| crystal | symmetry | system | functional | average Fermi velocity [×10⁵ m/s] |
|---|---|---|---|---|
| La2B3Cl | P-6m2 | r2SCAN structure | LAK | 2.49 |
| C14 CaMg2 | - | r2SCAN lattice parameters and atomic positions | hybrid DFT (HSE06) | 7.12 |
| Ta6Ga5 | #194 | r2SCAN lattice parameters and atomic positions | LAK | 3.94 |
| Sc3Rh5B2 | P4/mbm | r2SCAN structure | r²SCAN + spin-orbit coupling | 4.73 |
| HfMo2 | Fd-3m | r2SCAN structure | r²SCAN + spin-orbit coupling | 6.47 |
| Ti5CuSb3 | #193 | r2SCAN lattice parameters and atomic positions | LAK | 3.25 |
| LaMg3 | #225 | r2SCAN lattice parameters and atomic positions | DFT-PBEsol | 5.54 |
| Sr7Au3 | #186 | r2SCAN lattice parameters and atomic positions | DFT-PBEsol | 2.60 |
| Li2CuAs | #194 | r2SCAN lattice parameters and atomic positions | DFT (r2SCAN) | 5.79 |
| δ-Ga | - | r2SCAN lattice parameters and atomic positions | DFT-PBEsol | 10.1 |
| L12 ZrPt3 | - | r2SCAN lattice parameters and atomic positions | hybrid DFT (HSE06) | 8.68 |
| Nb3Se4 | #176 | r2SCAN lattice parameters and atomic positions | DFT (r2SCAN) | 2.70 |
| Pd5Cu5B2 | F-43m | r2SCAN structure | DFT-PBEsol | 4.06 |
| Ta6Zn7 | R-3m | r2SCAN structure | DFT-PBEsol | 3.33 |
| LaRu2As2 | I4/mmm | r2SCAN structure | LAK | 5.65 |
| Rh3InPbS2 | #166 | r2SCAN lattice parameters and atomic positions | hybrid DFT (HSE06) | 4.42 |